Calculated properties

| Formula | Space group | System | Theory | Electron affinity [eV] |
|---|---|---|---|---|
| K₂PdS₂(010) surface | Cmc2₁, #36 | 11.5 Å film | AM05 | 2.6 |
| NbAsO₅(100) surface | P4/n, #85 | 6.6 Å film | PBEsol | 5.3 |